Simulation summary

* LaTc2Ga2B (lanthanum technetium gallium boride) in P4/mmm: GGA-PBEsol logarithmic average phonon frequency ω_log 19.5 meV, λep⟨(ħω)²⟩ 257 meV²
* intermetallic Pd3Cd in I4/mmm: GGA-PBEsol logarithmic average phonon frequency ω_log 11.2 meV, λep⟨(ħω)²⟩ 71 meV²
* intermetallic Hf2Ni in I4/mcm: GGA-PBEsol logarithmic average phonon frequency ω_log 9.7 meV, clean-limit London penetration depth 107 nm, coherence length ξ of the defect-free superconductor 106 nm, Fermi-surface variation of the superconducting energy gap Δ 60 %, λep⟨(ħω)²⟩ 98 meV²
* intermetallic LiAl3 in P63/mmc: GGA-PBEsol logarithmic average phonon frequency ω_log 24.4 meV, clean-limit London penetration depth 30 nm, coherence length ξ of the defect-free superconductor 751 nm, Fermi-surface variation of the superconducting energy gap Δ 23 %, λep⟨(ħω)²⟩ 371 meV²